First-principles data

Calculations on cubic CaTiO3 [Pm-3m] with DFT (r2SCAN) yield a volumetric mass density of 3.95 g/cm³, a signed distance to the hull of all other phases (positive above) of 66 meV/atom and a cohesive energy (E_coh) of 6.44 eV/atom. When CaTiO3 (perovskite, Pnma) is measured, the density is 4.03 g/cm³ (293 K).